{"compound": "YIrSi2", "space_group": "Immm", "method": "r2SCAN meta-GGA", "unscreened plasma frequency [eV]": 3.36, "root-mean-square Fermi velocity [×10⁵ m/s]": 4.85, "electrical resistivity times electron MFP [×10⁻¹⁶ Ω m²]": 22.9, "minimum plasma frequency [eV]": 2.51, "largest principal plasma frequency [eV]": 4.54, "resistivity–mean free path product along the best axis [×10⁻¹⁶ Ω m²]": 12.6}
{"compound": "MnCo4Ge6", "space_group": "#121", "method": "r2SCAN meta-GGA", "unscreened plasma frequency [eV]": 2.80, "root-mean-square Fermi velocity [×10⁵ m/s]": 3.92, "electrical resistivity times electron MFP [×10⁻¹⁶ Ω m²]": 26.2, "minimum plasma frequency [eV]": 2.04, "largest principal plasma frequency [eV]": 3.11, "resistivity–mean free path product along the best axis [×10⁻¹⁶ Ω m²]": 21.8}
{"compound": "Ca2CuSi2", "space_group": "#12", "method": "r2SCAN meta-GGA", "unscreened plasma frequency [eV]": 3.15, "root-mean-square Fermi velocity [×10⁵ m/s]": 5.00, "electrical resistivity times electron MFP [×10⁻¹⁶ Ω m²]": 25.3, "minimum plasma frequency [eV]": 2.13, "largest principal plasma frequency [eV]": 3.89, "resistivity–mean free path product along the best axis [×10⁻¹⁶ Ω m²]": 17.2}
{"compound": "TiTaPt2", "space_group": "P4/mmm", "method": "r2SCAN meta-GGA", "unscreened plasma frequency [eV]": 5.63, "root-mean-square Fermi velocity [×10⁵ m/s]": 5.28, "electrical resistivity times electron MFP [×10⁻¹⁶ Ω m²]": 9.32, "minimum plasma frequency [eV]": 5.12, "largest principal plasma frequency [eV]": 6.52, "resistivity–mean free path product along the best axis [×10⁻¹⁶ Ω m²]": 7.78}
{"compound": "Ba2AuAl3", "space_group": "#69", "method": "r2SCAN meta-GGA", "unscreened plasma frequency [eV]": 3.62, "root-mean-square Fermi velocity [×10⁵ m/s]": 4.08, "electrical resistivity times electron MFP [×10⁻¹⁶ Ω m²]": 18.1, "minimum plasma frequency [eV]": 1.88, "largest principal plasma frequency [eV]": 4.26, "resistivity–mean free path product along the best axis [×10⁻¹⁶ Ω m²]": 13.8}
{"compound": "Pd5Te", "space_group": "Cmmm", "method": "r2SCAN meta-GGA", "unscreened plasma frequency [eV]": 3.94, "root-mean-square Fermi velocity [×10⁵ m/s]": 3.94, "electrical resistivity times electron MFP [×10⁻¹⁶ Ω m²]": 13.7, "minimum plasma frequency [eV]": 3.28, "largest principal plasma frequency [eV]": 4.45, "resistivity–mean free path product along the best axis [×10⁻¹⁶ Ω m²]": 10.7}
{"compound": "Mg3Zn9Ga2", "space_group": "#71", "method": "r2SCAN meta-GGA", "unscreened plasma frequency [eV]": 6.82, "root-mean-square Fermi velocity [×10⁵ m/s]": 10.7, "electrical resistivity times electron MFP [×10⁻¹⁶ Ω m²]": 11.9, "minimum plasma frequency [eV]": 6.13, "largest principal plasma frequency [eV]": 7.55, "resistivity–mean free path product along the best axis [×10⁻¹⁶ Ω m²]": 9.76}
{"compound": "Mg2Rh5GeB2", "space_group": "P4/mbm", "method": "r2SCAN meta-GGA", "unscreened plasma frequency [eV]": 2.84, "root-mean-square Fermi velocity [×10⁵ m/s]": 4.51, "electrical resistivity times electron MFP [×10⁻¹⁶ Ω m²]": 30.3, "minimum plasma frequency [eV]": 2.54, "largest principal plasma frequency [eV]": 3.37, "resistivity–mean free path product along the best axis [×10⁻¹⁶ Ω m²]": 22.5}
{"compound": "Sc4MgCu2Au", "space_group": "#166", "method": "r2SCAN meta-GGA", "unscreened plasma frequency [eV]": 3.77, "root-mean-square Fermi velocity [×10⁵ m/s]": 3.55, "electrical resistivity times electron MFP [×10⁻¹⁶ Ω m²]": 13.2, "minimum plasma frequency [eV]": 3.39, "largest principal plasma frequency [eV]": 3.94, "resistivity–mean free path product along the best axis [×10⁻¹⁶ Ω m²]": 12.2}
{"compound": "La3Ni7Cu2", "space_group": "#166", "method": "r2SCAN meta-GGA", "unscreened plasma frequency [eV]": 2.82, "root-mean-square Fermi velocity [×10⁵ m/s]": 2.78, "electrical resistivity times electron MFP [×10⁻¹⁶ Ω m²]": 18.5, "minimum plasma frequency [eV]": 2.41, "largest principal plasma frequency [eV]": 3.51, "resistivity–mean free path product along the best axis [×10⁻¹⁶ Ω m²]": 13.2}
{"compound": "ScPdSi2", "space_group": "#63", "method": "r2SCAN meta-GGA", "unscreened plasma frequency [eV]": 4.34, "root-mean-square Fermi velocity [×10⁵ m/s]": 6.11, "electrical resistivity times electron MFP [×10⁻¹⁶ Ω m²]": 16.8, "minimum plasma frequency [eV]": 2.68, "largest principal plasma frequency [eV]": 5.14, "resistivity–mean free path product along the best axis [×10⁻¹⁶ Ω m²]": 12.0}
{"compound": "HfTiCu2Ge4", "space_group": "P4mm", "method": "r2SCAN meta-GGA", "unscreened plasma frequency [eV]": 4.29, "root-mean-square Fermi velocity [×10⁵ m/s]": 4.97, "electrical resistivity times electron MFP [×10⁻¹⁶ Ω m²]": 14.3, "minimum plasma frequency [eV]": 3.53, "largest principal plasma frequency [eV]": 4.63, "resistivity–mean free path product along the best axis [×10⁻¹⁶ Ω m²]": 12.6}